Calculated properties

With PBEsol, we obtain for a lone W adatom on the Ru-alloyed Cu(100) surface, with Ru in 25% of top-layer sites (remark: not checked against measurements; a lower site may have been missed; the adatom is metastable, as it's lower once it enters or rearranges the surface; the added element's arrangement is assumed) an exchange diffusion barrier with a surface atom of 0.347 eV.

Calculations on a lone W adatom on the Sb-alloyed Mo(110) surface, with Sb in 25% of top-layer sites with r2SCAN+rVV10 (remark: not checked against measurements; a lower site may have been missed; the adatom is metastable, as it's lower once it enters or rearranges the surface; it may sink or react before it hops; the adatom is partly embedded, or the surface buckles under it; the added element's arrangement is assumed) yield an exchange diffusion barrier with a surface atom of 0.291 eV.